{"formula": "Sn3GeO8", "sg": "Cmmm", "case": "neutral O vacancy (site 3 of 3), 24-atom cell", "xc": "PBE", "average outward movement of the atoms coordinating the defect site [Å]": -0.078, "maximum host-atom displacement [Å]": 0.092}
{"formula": "Hg6STe5", "sg": "P3m1", "case": "neutral Te-on-Hg antisite (site 3 of 6), 36-atom cell", "xc": "PBEsol", "average outward movement of the atoms coordinating the defect site [Å]": 0.041, "maximum host-atom displacement [Å]": 0.243}
{"formula": "ordered Mg0.375Zn0.625O", "sg": "Amm2", "case": "neutral Zn monovacancy (VZn) (site 3 of 3), supercell of 32 atoms", "xc": "LDA", "average outward movement of the atoms coordinating the defect site [Å]": 0.188, "maximum host-atom displacement [Å]": 0.199}
{"formula": "In3PAs2", "sg": "P3m1", "case": "neutral P antisite on the As site (PAs) (site 1 of 2), supercell of 24 atoms", "xc": "PBE", "average outward movement of the atoms coordinating the defect site [Å]": -0.061, "maximum host-atom displacement [Å]": 0.070}